First-principles data

Calculations on WNb2TaS2O6 [Cm] with optB88-vdW yield a density of states N(E) averaged over approximately EF ± 0.4 eV of 0.364 states/eV per atom. With DFT (PBEsol), we obtain for Au substituting for Cu (site 3 of 4) in Cu8GaAl2 [P-1] (1 in 24) a density of states N(E) averaged over approximately EF ± 0.4 eV of 0.263 states/eV per atom. Calculations on Pd3W [I4/mmm] with DFT (r2SCAN) yield a density of states N(E) averaged over approximately EF ± 0.4 eV of 0.610 states/eV per atom. Calculations on substitutional silicon on the aluminum site (12-fold site) in Al2CuIr [Cmme] (1 of 24 replaced) with DFT (PBEsol) yield a density of states N(E) averaged over approximately EF ± 0.4 eV of 0.142 states/eV per atom. Calculations on Ga2TiZr2 [C2/m] with r2SCAN+SOC yield a density of states N(E) averaged over approximately EF ± 0.4 eV of 0.861 states/eV per atom. Calculations on a neutral calcium vacancy in CuCaO2 [Cmmm] (supercell of 32 atoms) with DFT (r2SCAN) yield a density of states N(E) averaged over approximately EF ± 0.4 eV of 0.543 states/eV per atom. With DFT-LDA, we obtain for a neutral copper vacancy (site 1 of 3) in Cu3Ni [C2/m] (supercell of 32 atoms) (remark: doubtful: the average over energy may be far from the value at the Fermi level itself, and can even change the other way) a density of states N(E) averaged over approximately EF ± 0.4 eV of 0.605 states/eV per atom. With DFT (r2SCAN), we obtain for a neutral nitrogen-on-carbon antisite (next to 4 Nb and 1 Ti) in NbTiCN [P-6m2] (supercell of 36 atoms) a density of states N(E) averaged over approximately EF ± 0.4 eV of 0.475 states/eV per atom. With DFT (PBEsol), we obtain for a neutral calcium self-interstitial in Ga4NiCa [Pmma] (supercell of 24 atoms) a density of states N(E) averaged over approximately EF ± 0.4 eV of 0.348 states/eV per atom. Calculations on MnAu3Al2 [C2/m] with BLYP (remark: not the ground state) yield a density of states N(E) averaged over approximately EF ± 0.4 eV of 0.379 states/eV per atom, a spin polarisation near the Fermi level of -30.11 % and a maximum spin magnetic moment on a single atom of 3.837 Bohr magnetons. Calculations on substitutional magnesium on the silver site in TaAgS3 [Cmcm] (1 of 6 replaced) with hybrid DFT (HSE06) yield a density of states N(E) averaged over approximately EF ± 0.4 eV of 0.121 states/eV per atom. With WC, we obtain for V4Pd3CaO12 [Im-3] a density of states N(E) averaged over approximately EF ± 0.4 eV of 0.481 states/eV per atom, a spin polarisation near the Fermi level of 48.78 % and a maximum spin magnetic moment on a single atom of 0.918 Bohr magnetons. With optB86b-vdW, we obtain for Mg3Ir2ZnSi2 [P3m1] a density of states N(E) averaged over approximately EF ± 0.4 eV of 0.254 states/eV per atom. With WC, we obtain for Zn2NbTa [P4mm] a density of states N(E) averaged over approximately EF ± 0.4 eV of 0.828 states/eV per atom. Calculations on Rh2MnZr [P4/mmm] with DFT (r2SCAN) (remark: not the ground state) yield a density of states N(E) averaged over approximately EF ± 0.4 eV of 0.289 states/eV per atom, a spin polarisation near the Fermi level of -37.18 % and a maximum spin magnetic moment on a single atom of 4.173 Bohr magnetons. Calculations on substitutional cobalt on the lead site in PbO2 [Pnma] (1 of 8 replaced) with hybrid DFT (HSE06) yield a density of states N(E) averaged over approximately EF ± 0.4 eV of 0.015 states/eV per atom, a net μ_spin per cell of 1 Bohr magnetons and a maximum spin magnetic moment on a single atom of 0.968 Bohr magnetons.